DFT results

Formula  Space group  Functional  Computed absorption onset relative to the band gap [eV]  Lowest photon energy with direct absorption coefficient α_dir ≥ 10 μm⁻¹ [eV]  Coefficient of direct absorption for 589 nm light [per μm]  Ideal solar cell efficiency for a 0.5 μm thick absorber with direct absorption only [%]
Nb3Se5Cl7  P2_1/m  r2SCAN+rVV10 shifted to the HSE06 gap  0.44  3.14  0.015  10.8
Zn4AsNI2  I-4  r2SCAN shifted to the HSE06 gap  0.05  3.48  0.00  16.5